Simulation summary

Within PBEsol on rescaled r2SCAN geometries, a substrate-free layer, 1.12 nm thick, parallel to the (110) plane of Mo in Im-3m, #229 (slab of 5 atomic layers, ordered Cl adlayer (7.1 atoms/nm²) on the top surface, 300 K, transport along [001]) (remark: not checked against measurements; the adsorbed atoms are so close that they probably repel and overlap) is found to have a G_ball/W of 13.4 G₀/nm, a conductance per unit cross-section in the ballistic limit of 0.937 ×10¹⁵ S/m², a specific ballistic conductance (G/A) divided by its bulk value of 0.714, a conductivity normalised by its bulk value at the same constant τ of 0.518 and a ballistic conductance normalized to the clean-film value in the same crystallographic direction of 0.653.
Within rev-vdW-DF2, the reaction Ru(chd)(CO)3* → Ru(cyclo[CH2CHCHCHCHCH])(CO)3* + H* on Ru(0001) precovered with 10.1 O per nm² (1.59 nm² cell, chd: 1,3-cyclohexadiene) (remark: this method missed its lab check on clean surfaces' barriers; the clean surface's cell may differ in width; it binds differently on the clean surface) is found to have a ΔEa,app (covered − clean), with gas-phase reference states of 2.90 eV.
Within r2SCAN+rVV10, a 4-atom W cluster on Pt(111) (unreacted with the surface) (remark: this method missed its lab check; the program warned about an electronic state) is found to have an energy of the heaped or upright form less the flat-lying form of 1.12 eV.
Within PBE0-D3(BJ), the gas-phase reaction Mg(iPr-amd)2 → Mg(iPr-amd) + iPr-amd (iPr-amd: N,N'-diisopropylacetamidinato) (remark: not checked against measurements) is found to have a bond dissociation energy at 298 K (as an enthalpy) of 426.2 kJ/mol and an entropy of reaction, ΔS_rxn (T = 298 K, P = 1 bar) of 214 J/(mol K).
gaseous Si(CH3)3(OSiCl(OSiH3)2) was studied in ωB97X-D3(BJ), where its μ equals 1.70 D.
Within RPBE, Zr at the fcc Cu Σ5 (310)[001] symmetric tilt GB (solute concentration at the boundary of 1 atom/0.81 nm²) (remark: the same calculation in r2SCAN missed its lab check) is found to have an energy change on moving the solute from a substitutional site in bulk Cu to the most stable segregation site of -1.40 eV.
the Si-Si cleavage reaction between F⁻(aq) and the Si(SiH3)(OH)F-SiH3 cluster model of silicon (1 M etchant, 3 more waters treated explicitly, associative channel) was studied in r2SCAN-D4/SMD//B3LYP-D4 (remark: this method missed its lab check; the change with temperature is unreliable), where its log10 of the per-bond transition state theory rate in s⁻¹ at 80 °C in 1 M etchant equals 5.2.
CH3Cl* on Al-terminated Al3Ti(110) was studied in r2SCAN+rVV10//rev-vdW-DF2 (remark: the same calculation in rev-vdW-DF2 missed its lab check), where its energy of adsorption (negative = exothermic) equals -0.33 eV and its E_f [CH4(g)/HCl(g)/H2(g) reference] equals 0.62 eV.